Calculated properties

compound	system	method	remark	result
gaseous Hf(NH2)	name: amidohafnium	binary-encounter-Bethe (BEB) theory on G0W0 levels//ωB97X-D3(BJ)	not checked against measurements	maximum total EI cross section 10.2 Å²; incident electron energy at maximum ionization cross section 52 eV
gaseous SiF3(hmds)	name: (bis(trimethylsilyl)amino)trifluorosilane	binary-encounter-Bethe (BEB) theory on Hartree-Fock orbitals with an ωB97M-V threshold	this method missed its lab check	maximum total EI cross section 28.3 Å²